Compound & System & Theory & Computed band-gap energy [eV] \\
\hline
ZnS (zinc sulfide) & (10$\bar{1}$0) slab, about 10 Å thick, with Te for the outermost S & GLLB-SC & 1.7 \\